Simulation summary

Within rev-vdW-DF2, the reaction dmap* + NH3* → Hdmap* + NH2* on Ni(111) (Hdmap: 1-dimethylamino-2-propanol, dmap: 1-dimethylamino-2-propoxide) (remark: not checked against measurements) is found to have a ΔrE for separately adsorbed species of 0.86 eV.
Within transition-state theory on rev-vdW-DF2//r2SCAN+rVV10, the reaction [C6H5N]H* + Mo(NMe2)4 → [C6H5N]Mo(NMe2)3* + HNMe2 (Mo(NMe2)4 = tetrakis(dimethylamido)molybdenum) at a full inhibitor layer of aniline (bound by aniline → C6H6N* + ½ H2; 2.6 per nm²), less one molecule per cell, on bare molybdenum(110) (1.54 nm² cell, gas at 10 Pa) (remark: not checked against measurements; an unconfirmed saddle; with estimated vibrations) is found to have a log10 of the back-reaction rate constant in s⁻¹ at 250 °C of 10.7 and a log10 of the reactive sticking probability at 250 °C of -3.9.
Within r2SCAN+rVV10, Mg-doped tetragonal (P42/nmc) ZrO2 with Mg on 6.25% of cation sites and compensating vacancies on 3.12% of O sites (clamped to the polar phase's (111) plane at 0% biaxial strain, in its own lowest orientation, one quasi-random Zr30Mg2O62 cell) (remark: this method missed its lab check) is found to have a mean static relative permittivity at constant strain of 38.1, a static ε^S33 in the film frame, fourfold axis at ~55° to the film normal of 37.5, a minimum principal value of the static relative permittivity tensor at fixed strain of 20.6, a second-largest principal static permittivity at constant strain of 44.6 and a largest principal static εr at constant strain of 49.2.
Within r2SCAN on r2SCAN+rVV10 geometries, one Ar atom in low-density amorphous SiO2 network (at one cell's bottleneck, in a ring of 8 Si and 8 O atoms, centred 2.74 Å from the nearest atom of the undisturbed glass, closest contact Ar to O 2.90 Å) (remark: not checked against measurements; the glass is a bond-switching model) is found to have an energy barrier for permeation from the gas phase to the highest saddle point on the most favourable path through the glass of 0.19 eV and an Ea for diffusion (highest transition state on the easiest route through the glass vs. the most stable site) of 0.29 eV.
Within transition-state theory on r2SCAN-D4//PBE0-D3(BJ), the gas-phase reaction WBr5 + SiH4 → WHBr4 + SiH3Br (remark: not checked against measurements; spin-orbit coupling is treated only roughly) is found to have a log10(k′/s⁻¹), with k′ the pseudo-first-order rate constant at 100 Pa co-reactant and 200 °C of -4.2, a log10(k′/s⁻¹), with k′ the pseudo-first-order rate constant at 100 Pa co-reactant and 300 °C of -3.0 and a log10(k′/s⁻¹), with k′ the pseudo-first-order rate constant at 100 Pa co-reactant and 400 °C of -2.1.
the gas-phase ion-pair dissociation e⁻ + CrOCl2 → CrCl2⁺ + O⁻ + e⁻ was studied in PBE0-D3(BJ)//ωB97X-D3(BJ) (remark: not checked against measurements), where its thermodynamic energy threshold E_thr at 0 K equals 12.75 eV.
A Zn atom (with a share of the trapped electrons; neighbours O at 1.94, 2.03 and 2.07 Å; nearest metal Zn at 2.59 Å; 4.35 Å from the defect) at interstitial H (charge -1; as a hydroxyl; nearest metals Zn at 2.3 Å, Zn at 2.4 Å, Ga at 2.6 Å, Ga at 2.6 Å and Ga at 2.9 Å) in amorphous ternary oxide containing gallium and zinc in a mole ratio of 1 to 2 was studied in LAK on r2SCAN geometries (remark: such values missed their lab check; a learned potential made the glass; metals trap two of the electrons, and in HSE06 such forms are almost never as stable as charge +1), where its ⁶⁷Zn quadrupolar coupling constant C_Q equals 22.6 MHz and its quadrupole asymmetry parameter η equals 0.44.
the reaction AlH2(N(CH3)2)* → AlH2* + N(CH3)2* on Al-terminated RuAl(100) was studied in RPBE//rev-vdW-DF2, where its forward barrier Ea,fwd, referenced to the adsorbed reactant equals 1.05 eV and its transition-state energy referenced to the vapour-phase reactant equals -0.76 eV.
the product complex of the gas-phase protolysis Rh(Me-amd)(CO)2 + CH3OH → Rh(CH3O)(CO)2 + HMe-amd (singlet; HMe-amd: N,N'-dimethylacetamidine, Me-amd: N,N'-dimethylacetamidinate) was studied in ωB97X-D3(BJ), where its ΔS with respect to the free reactants at 298 K and 1 bar equals -175.9 J/(mol K) and its q_Hirshfeld (first reactant fragment) equals 0.21 e.
Within transition-state theory on rev-vdW-DF2//r2SCAN+rVV10, tetrakis(tert-butoxo)hafnium adsorbed on a full inhibitor layer of aniline (bound by aniline + OH* → C6H6N* + H2O; 4.2 per nm²), less one molecule per cell, on amorphous HfO2 with 6.7 OH/nm² (1.19 nm² cell, gas at 10 Pa) (remark: not checked against measurements; crowded by its periodic images; one patch of a glass that a learned potential made; with estimated vibrations) is found to have a log10 θ_mol,eq (fractional, non-reactive) at 250 °C of -9.2.
the reaction NH* → H* + N* on Al/Ni-terminated NiAl(110) precovered with 10.7 O per nm² (0.94 nm² cell) was studied in harmonic transition-state theory on optB88-vdW//rev-vdW-DF2 (remark: the same calculation in rev-vdW-DF2 missed its lab check on clean surfaces' barriers; the surface itself rearranges), where its log10 of the reverse rate constant in s⁻¹ at 300 °C, per site at unit coverages equals 3.7.
GaN (space group P6_3mc) doped with 9.2×10²⁰ cm⁻³ of Cd replacing 2.08% of the Ga atoms (periodic array of neutral dopants, at the undoped r2SCAN lattice, no spin-orbit coupling) was studied in r2SCAN meta-GGA (remark: the same calculation in HSE06 missed its lab check), where its theoretical doped-minus-undoped band gap difference using the host-like band edges equals -0.081 eV.
Within optB88-vdW//rev-vdW-DF2, the reaction AlHI2* → AlI2* + H* on Cu(111) (remark: this method puts whole depositions too far uphill) is found to have a ΔrE for separately adsorbed species of 0.13 eV.
Within LAK on r2SCAN geometries, an O atom (bonded to 1 Ga and 3 Zn; 3.52 Å from the defect) at interstitial H (charge +1; as a hydroxyl; nearest metals Zn at 2.5 Å, Ga at 2.5 Å, Zn at 2.5 Å, Ga at 2.7 Å and Zn at 3.0 Å) in InGaZnO4 (amorphous, low density, 5.53 g/cm³) (remark: such values missed their lab check; a learned potential made the glass) is found to have a nuclear quadrupole coupling constant C_Q of ¹⁷O of -1.86 MHz.
Within unimolecular rate theory on CCSD(T)//PBE0-D3(BJ), gaseous Si(CH3)3(OC(CF3)(CHC(CF3)(O))) (10 Pa in 100 Pa of N2) (remark: the same calculation in ωB97M-V missed its lab check on main-group rates; faster routes may be missing) is found to have a common logarithm of the upper bound to the total one-step unimolecular thermal decomposition rate in s⁻¹ at 100 °C of -3.3, a common logarithm of the upper bound to the total one-step unimolecular thermal decomposition rate in s⁻¹ at 200 °C of 1.1, a common logarithm of the upper bound to the total one-step unimolecular thermal decomposition rate in s⁻¹ at 300 °C of 3.9, a common logarithm of the upper bound to the total one-step unimolecular thermal decomposition rate in s⁻¹ at 400 °C of 5.9 and a lower bound on the temperature at which the total one-step unimolecular decomposition rate reaches 0.01 s⁻¹ of 125 °C.
the surface reaction cyclo[C(CH2CH3)CHCH(O)CHCH](ads) → cyclo[C(CHCH3)CHCH(O)CHCH](ads) + H(ads) on Ru(10-11) was studied in harmonic transition-state theory on RPBE//rev-vdW-DF2, where its decadic logarithm of the forward rate coefficient in s⁻¹ at 200 °C equals 11.1, its decadic logarithm of the forward rate coefficient in s⁻¹ at 300 °C equals 11.3, its decadic logarithm of the forward rate coefficient in s⁻¹ at 400 °C equals 11.5 and its log10 of the reverse rate constant in s⁻¹ at 300 °C, per site at unit coverages equals 7.4.
the gas-phase dissociative ionization e⁻ + ZrF4(NCMe) → ZrF4⁺ + MeCN + 2 e⁻ (NCMe: acetonitrile) was studied in ωB97M-V//ωB97X-D3(BJ) (remark: not checked against measurements), where its thermodynamic energy threshold E_thr at 0 K equals 14.57 eV.
atomic I adsorbed on Ni-terminated δ-Ni2Si(100) (axes b < a < c) precovered with 6.7 I per nm² (1.05 nm² cell) was studied in r2SCAN+rVV10//rev-vdW-DF2 (remark: the same calculation in rev-vdW-DF2 missed its lab check on clean surfaces), where its adsorption energy ΔE_ads (exothermic negative) equals -2.29 eV and its ΔE_ads relative to the clean surface (positive = weaker adsorption) equals 0.95 eV.
Within r2SCAN+rVV10, tricarbonyl(cycloheptatriene)molybdenum adsorbed on a full inhibitor layer of acetic acid (bound by AcOH → C2H3O2* + ½ H2; 5.6 per nm²) on bare TiN(100) (1.78 nm² cell) (remark: not checked against measurements) is found to have a non-dissociative adsorption energy (negative if bound) of -0.64 eV.
one W-for-Si substitution 1.5 Å deep in CoSi2(111) with Si termination was studied in rev-vdW-DF2, where its signed vertical distance of W above the clean slab's top atoms equals -1.32 Å, its off-centre displacement of the tungsten atom equals 0.14 Å, its r(W–nearest Co) equals 2.31 Å, its r(W–nearest Si) equals 2.61 Å, its W Bader charge equals 0.71 e and its maximum relaxation distance of any host atom equals 0.09 Å.
Within scalar-relativistic r2SCAN, an isolated pair of neutral Rb and Lu atoms (lowest electronic state found) is found to have an ε_HOMO(R = 2.4 Å) of -2.37 eV, an ε_HOMO(R = 2.6 Å) of -2.35 eV, an ε_HOMO(R = 2.8 Å) of -2.28 eV, an ε_HOMO(R = 3 Å) of -2.19 eV and an ε_HOMO(R = 3.25 Å) of -2.07 eV.
Within ωB97M-V/SMD//B3LYP-D4, the aqueous cleavage of the P-O bond of PO(OH)2-OPO(OH)2 (a cluster model of phosphosilicate glass) by HF with H3O⁺ (3 further explicit waters, etchant at 1 mol/L, its parts already together, associative path) (remark: this method missed its lab check) is found to have a Δ‡G at 25 °C (greatest increase from the reactants or any preceding local minimum) of 77.3 kJ mol⁻¹ and a base-10 logarithm of the per-bond Eyring rate in s⁻¹ at 25 °C and a pre-associated etchant concentration of 1 mol L⁻¹ of -0.7.
Within RPBE, Cl substituting for Ti at the coincidence interface of C54 TiSi2(001) with Si-terminated 3C-SiC(111) (one solute atom per 0.59 nm², matched at 3:7 surface cells, rotated by 10.7°, SiC strained by 1.6% and 1%, with a the shortest axis and c the longest) (remark: the same calculation in r2SCAN missed its lab check; an idealized interface, with no sites tried inside the SiC; the two sides sheared, so it depends on the coverage; includes a transfer of charge that parted faces wouldn't have) is found to have an effect of solute on work of separation, per solute atom, Rice-Wang (positive = cohesion-enhancing, negative = embrittling), SiC-side fracture surface carrying the solute of -3.66 eV.
A C atom (bonded to O and 2 C; one of 4 alike) of gaseous bis(acetylacetonato)platinum (Pt(acac)2) (isolated molecule) was studied in RPBE ΔSCF on r2SCAN+rVV10 geometries (remark: its lab check passed, but lacked some of these elements), where its C 1s binding energy (referenced to the vacuum level, calibrated to one measured line) equals 291.71 eV and its XPS chemical shift of C 1s vs. C bonded to 4 H in CH4(g) equals 0.87 eV.